Task: estimate the r2SCAN result for rhombohedral ordered AlP₀.₂Sb₀.₈ (R3m, no. 160).
Answer: density ρ 3.933 g cm⁻³, average nearest-neighbor distance 2.578 Å, unit-cell edge length a 4.270 Å, c-axis length 52.39 Å and Al-site bond length averaged over the 4 nearest neighbours 2.618 Å

Q: What does r2SCAN give for hexagonal vanadium monophosphide (VP) (P6̄m2, no. 187)?
A: The density ρ is 5.133 g cm⁻³, the average nearest-neighbor distance is 2.390 Å, the unit-cell edge length a is 3.123 Å, the c-axis length is 3.138 Å and the average distance between V and its 6 nearest neighbours is 2.390 Å.
When VP (hexagonal, P63/mmc) is measured, the density is 4.7 g/cm³.

Q: What does r2SCAN give for orthorhombic ordered Ba₀.₅Sr₀.₅O₂ (Pmmn, no. 59) (2 + 2 superlattice)?
A: The density ρ is 4.759 g cm⁻³, the average nearest-neighbor distance is 1.863 Å, the unit-cell edge length a is 4.393 Å, the lattice parameter b is 4.525 Å, the c-axis length is 10.14 Å and the average distance between Sr and its 8 nearest neighbours is 2.609 Å.

Task: estimate the r2SCAN result for tetragonal zinc tin antimonide (ZnSnSb₂) (P4̄m2, no. 115).
Answer: density ρ 5.628 g cm⁻³, average nearest-neighbor distance 2.691 Å, unit-cell edge length a 4.486 Å, c-axis length 6.271 Å and Sb-site bond length averaged over the 4 nearest neighbours 2.740 Å
Experiment gives ZnSnSb2 (sphalerite, F-43m) a density of 5.67 g/cm³.

Task: estimate the r2SCAN result for Sn3SiGe3C3 (Cm).
Answer: density ρ 6.020 g cm⁻³, average nearest-neighbor distance 2.149 Å, unit-cell edge length a 20.75 Å, lattice parameter b 3.398 Å, c-axis length 5.139 Å and β (conventional cell) 103.7 degrees

Task: estimate the r2SCAN result for monoclinic Nb3 Pt1 Ta1 (Cm, no. 8).
Answer: density ρ 12.51 g cm⁻³, average nearest-neighbor distance 2.803 Å, unit-cell edge length a 10.11 Å, lattice parameter b 3.397 Å, c-axis length 7.125 Å and β (conventional cell) 134.7 degrees

Task: estimate the r2SCAN result for tetragonal Al5 Ir1 (I4/mcm, no. 140).
Answer: density ρ 5.456 g cm⁻³, average nearest-neighbor distance 2.564 Å, unit-cell edge length a 6.420 Å, c-axis length 9.661 Å and Ir-site bond length averaged over the 10 nearest neighbours 2.593 Å

Q: What does HSE06 give for Pb5HgS6 (P-3m1)?
A: The density ρ is 7.750 g cm⁻³, the average nearest-neighbor distance is 2.932 Å, the unit-cell edge length a is 4.174 Å, the c-axis length is 20.29 Å and the Hg-site bond length averaged over the 6 nearest neighbours is 2.815 Å.

Task: estimate the r2SCAN result for tetragonal Ca1 O2 Pb1 S1 (P4mm, no. 99).
Answer: density ρ 5.514 g cm⁻³, average nearest-neighbor distance 2.270 Å, unit-cell edge length a 3.963 Å, c-axis length 5.968 Å and Pb-site bond length averaged over the 4 nearest neighbours 2.178 Å

Q: What does r2SCAN give for HfTiGe2O8 (Cmm2)?
A: The density ρ is 6.654 g cm⁻³, the average nearest-neighbor distance is 1.914 Å, the unit-cell edge length a is 6.393 Å, the lattice parameter b is 6.484 Å, the c-axis length is 6.015 Å and the Ti-site bond length averaged over the 6 nearest neighbours is 1.969 Å.

Task: estimate the r2SCAN result for rhombohedral C4 Nb1 Ti7 (R3m, no. 160).
Answer: density ρ 4.895 g cm⁻³, average nearest-neighbor distance 2.104 Å, unit-cell edge length a 6.122 Å, c-axis length 14.93 Å and Nb-site bond length averaged over the 3 nearest neighbours 2.158 Å

Task: estimate the r2SCAN result for monoclinic Ag2 Ir1 Pd5 (P2/m, no. 10).
Answer: density ρ 12.77 g cm⁻³, average nearest-neighbor distance 2.744 Å, unit-cell edge length a 4.812 Å, lattice parameter b 2.781 Å, c-axis length 9.272 Å and β (conventional cell) 99.94 degrees